Computed values

clean AlN(10-10), ordered monolayer of the thiol C7H8S (R-SH → RS* + H*, R = benzyl, H* on a surface anion), coverage 4.32 molecules nm⁻², 2 per surface cell | r2SCAN+rVV10 on rev-vdW-DF2 geometries (remark: this kind of calculation missed its lab check; such changes were mostly too negative) | work function change upon coating (vacuum level shift, no band bending) -0.26 eV